DFT results

DFT-r2SCAN run on V2MoN3 in P-62m, (11-21) surface finished: surface energy = 2.7 J/m²
r2SCAN+rVV10 run on InAl2Sb3 in P-4m2, (1 0 0) surface finished: surface energy = 0.7 J/m²
DFT-r2SCAN run on PtCu6 in R-3m, (10-10) surface finished: surface energy = 1.7 J/m²
DFT-r2SCAN run on Nb2CuZn3Ga2 in Fmmm, (1 3 1) surface finished: surface energy = 2.0 J/m²
DFT-r2SCAN run on Sc3C4 in P2/c, (1 1 0) surface (remark: perhaps lowered by a distortion) finished: surface energy = 1.7 J/m²
r2SCAN+rVV10 run on CaAs2O6 in P-31m, (10-11) surface finished: surface energy = 1.0 J/m²
DFT-r2SCAN run on NaPd3H4 in Pbam, (1 0 0) surface (remark: perhaps lowered by a distortion) finished: surface energy = 0.7 J/m²
DFT-r2SCAN run on CoAl3 in P63/mmc, (11-20) surface, no spin finished: surface energy = 1.5 J/m²
r2SCAN+U run on ZnMo2O4 in Fd-3m, (111) surface finished: surface energy = 1.6 J/m²
r2SCAN+rVV10 run on CsAlSb4 in Pnma, (101) surface finished: surface energy = 0.5 J/m²
DFT-r2SCAN run on Li2CuBi in F-43m, (210) surface finished: surface energy = 0.6 J/m²
DFT-r2SCAN run on CaNiCuP2 in I-4m2, (1 0 4) surface, NSP calculation finished: surface energy = 1.0 J/m²
DFT-r2SCAN run on LuS (lutetium monosulfide) in P-6m2, (20-21) surface finished: surface energy = 1.1 J/m²
DFT-r2SCAN run on Zn2HfTiN4 in Pc, (2 2 -1) surface (remark: may be polar) finished: surface energy = 1.8 J/m²
r2SCAN+rVV10 run on Fe2Se3S in Pm, (1 0 -2) surface, NSP calculation (remark: may be polar) finished: surface energy = 1.2 J/m²
r2SCAN+rVV10 run on CsTaI6 in C2/c, (3 1 -5) surface finished: surface energy = 0.2 J/m²
r2SCAN+rVV10 run on TlAgTe2 in I-42d, (101) surface finished: surface energy = 0.4 J/m²
DFT-r2SCAN run on Dy2RhCu in Fm-3m, (1 1 1) surface finished: surface energy = 1.3 J/m²
r2SCAN+rVV10 run on CsCdAlAs2 in Pnma, (100) surface finished: surface energy = 0.5 J/m²
DFT-r2SCAN run on Sc2TiC3 in P-3m1, (01-11) surface finished: surface energy = 0.6 J/m²
r2SCAN+rVV10 run on SnTe (stannous telluride) in P63mc, (0001) surface finished: surface energy = 0.4 J/m²
DFT-r2SCAN run on Sr3Sc2Ir2O12 in P42/n, (1 1 0) surface finished: surface energy = 1.3 J/m²
DFT-r2SCAN run on BiScS3 in Pnma, (1 0 0) surface finished: surface energy = 0.5 J/m²
r2SCAN+rVV10 run on CrO3 in Pnma, (201) surface, no spin finished: surface energy = 0.2 J/m²